First-principles data

According to SevenNet-l3i5 (machine-learned potential), mercury barium cobalt oxide (HgBa$_2$CoO$_4$) [P4/mmm, #123] (remark: doubtful: it relaxed to a cell whose proportions differ from the given one's by over 8%) has a single-crystal elastic constant C44 of 17.35 GPa, a Poisson's ratio (Voigt–Reuss–Hill average) of 0.320, a longitudinal sound speed in the polycrystalline material of 3.848 km/s, a speed of sound (shear waves, polycrystal) of 1.980 km/s and a Debye temperature Θ$_D$ from the average sound velocity of 246.4 K. According to PET-OMat-S (machine-learned potential), Cs2Zn3N2S [P6/mmm] has a single-crystal elastic constant C44 of 5.16 GPa. At the PET-MAD-S 1.6 (machine-learned potential) level, NbMoCN [P3m1] shows a single-crystal elastic constant C44 of 223.7 GPa. At the PET-OMat-S (machine-learned potential) level, Ba2BiVO6 [P4/mmm] shows a single-crystal elastic constant C44 of 57.40 GPa. At the SevenNet-l3i5+D3(BJ) (machine-learned potential) level, mercury cadmium selenide (HgCdSe$_2$) [P6$_3$mc, #186] shows a single-crystal elastic constant C44 of 9.31 GPa, a Poisson's ratio (Voigt–Reuss–Hill average) of 0.394, a longitudinal sound speed in the polycrystalline material of 3.071 km/s, a speed of sound (shear waves, polycrystal) of 1.286 km/s and a Debye temperature Θ$_D$ from the average sound velocity of 140.6 K. Measurements on CoCl2 (rhombohedral, R-3m) find an ordered moment of 3 μB (for Co, neutron diffraction). At the rev-vdW-DF2 level, CoCl$_2$ (cobalt chloride) [P$\bar{3}$m1, #164] shows a single-crystal elastic constant C44 of 6.95 GPa, a max. atomic spin moment m$_s$ of 2.478 Bohr magnetons and a Poisson's ratio (Voigt–Reuss–Hill average) of 0.316. At the PET-OMat-S (machine-learned potential) level, Ir$_3$Ni$_3$GeSi$_2$ [P$\bar{6}$, #174] shows a single-crystal elastic constant C44 of 99.98 GPa. According to PET-OMat-S (machine-learned potential), MgCuPI [P4/mmm] has a single-crystal elastic constant C44 of 22.23 GPa and a Poisson's ratio (Voigt–Reuss–Hill average) of 0.393. At the MACE-MPA-0 (machine-learned potential) level, the Co-Pt-Cu compound CoPtCu$_6$ [P$\bar{6}$m2, #187] shows a single-crystal elastic constant C44 of 44.02 GPa. At the Stillinger-Weber (force field) level, Zn$_5$Se$_2$Te$_3$ [R3m, #160] shows a single-crystal elastic constant C44 of 26.48 GPa. According to DFT (PBEsol), L12 Pt$_3$Pb has a single-crystal elastic constant C44 of 64.26 GPa, a Poisson's ratio (Voigt–Reuss–Hill average) of 0.384, a longitudinal sound speed in the polycrystalline material of 3.747 km/s, a speed of sound (shear waves, polycrystal) of 1.626 km/s and a Debye temperature Θ$_D$ from the average sound velocity of 213.4 K. According to DFT (PBEsol), CuAu-ordered InGaSb$_2$ [P$\bar{4}$m2, #115] (remark: doubtful) has a single-crystal elastic constant C44 of 29.94 GPa, a Poisson's ratio (Voigt–Reuss–Hill average) of 0.309, an empirical-model Hv of 3.080 GPa, a longitudinal sound speed in the polycrystalline material of 3.623 km/s, a speed of sound (shear waves, polycrystal) of 1.904 km/s and a Debye temperature Θ$_D$ from the average sound velocity of 200.5 K.